First-principles data

HfSiC2 (R3m); HSE06@PBE; calculated widest DOS gap near the Fermi level E_F: 2.092 eV; calculated energy gap between occupied and unoccupied states: 2.092 eV
NbMoSe4 (P-6m2), W substituting for Mo, 1 in 4; PBE+D3(BJ); energy of substitution: 0.36 eV
ordered Hf1.5Zr0.5Au3In3 (I-42m); r²SCAN; E_f: -0.33 eV atom⁻¹
O1-NiO2, 2D sheet, 1 ML; PBE+D3(BJ); calculated band-gap energy: 1.28 eV
SnGe2 (P3m1), point defect Sb_Sn (site 2 of 2), 1 in every 8 substituted; SevenNet-l3i5 (machine-learned potential); energy of substitution: 0.44 eV
AlNbTe4 (P2/m), sheet, 1 layer; PBE+D3(BJ); average nearest-neighbor distance ⟨d_NN⟩: 2.765 angstrom; vertical height h between the lowest and highest atoms: 3.544 angstrom; unit-cell edge length a: 3.600 angstrom; cell length b: 6.814 angstrom
WTeSe (C2/m), 2D sheet, layer count 2; PBE+D3(BJ); electron affinity: 3.63 eV
wurtzite InN (P63mc), (11-20) surface, 5.2 Å film; LDA; electron affinity: 5.14 eV; vs observed: InN (P63mc): electron affinity 5.8 eV (approximate)